- Mg7Cd8GeSe8S8 in Cm: HSEsol calculated Eg (with SOC) 2.18 eV, ρ 4.17 g cm⁻³, energy above the convex hull of competing phases 87 meV per atom
- ScSbTe3 in R3m: r²SCAN+rVV10 G 21 GPa, elastic modulus (E) 53 GPa
- YTi4N5 in R-3m: r2SCAN net spin moment 0.0 μB/atom
- CdSb2O6 in P-31m: r²SCAN+rVV10 net spin moment 0.0 μB/atom
- Sc2Pd(111) in Fd-3m: PET-MAD ΔE_ads of undissociated CO (relaxed and computed with an ML potential) -3.31 eV
- scandium monotelluride (ScTe) in P63/mmc: r2SCAN equilibrium crystal shape (ECS) elongation 1.25, flatness of the equilibrium crystal habit 1, area fraction of the dominant facet family in the Wulff shape 51 %, weighted surface energy of the Wulff shape 0.61 J m⁻², E_f of a 5 nm nanoparticle -1.197 eV/atom, ECS sphericity 0.92
- AuSi(101) in Imma: r2SCAN electron work function 4.7 eV
- K24Ag7InF48 in P-1: r2SCAN (remark: the magnetic order is undecided) maximum atomic magnetic moment μ_max 0.96 μB, μ0M 0.05 T, energy of the lowest non-ferromagnetic order relative to the ferromagnetic state -1 meV per magnetic atom
- double perovskite Ba2NiMoO6: r²SCAN+U ρ 6.64 g cm⁻³, energy above the convex hull of competing phases -23 meV per atom
- BaLa2O2 in P-3m1: r2SCAN maximum atomic magnetic moment μ_max 0.21 μB, μ0M 0.00 T, absolute spin polarisation at the Fermi level 0.00 %, energy of the lowest non-ferromagnetic order relative to the ferromagnetic state -20 meV per magnetic atom
- GdGa3 in P63/mmc: r2SCAN G 48 GPa, elastic modulus (E) 119 GPa
- SrLaGa3O7 in Cmm2: HSE06 calculated band-gap energy 5.0 eV